crystal & symmetry & method & result \\
\hline
PaPdCu4 & F-43m & r2SCAN meta-GGA & CIE L* 75; CIELAB a* -1; b* (CIELAB color) -5; CIELAB chroma 5 \\
Sr4Ru3O12 & Pmn21 & r2SCAN meta-GGA & cell volume per atom 12.8 Å^3/atom \\
Na2S2O7 & P-1 & r2SCAN meta-GGA & S–O nearest-neighbor distance 1.44 Å; Na–O nearest-neighbor distance 2.32 Å \\
PrPt4In & F-43m & r2SCAN meta-GGA & average Pr Bader charge 1.70 e; average Pt Bader charge -0.59 e; average In Bader charge 0.68 e \\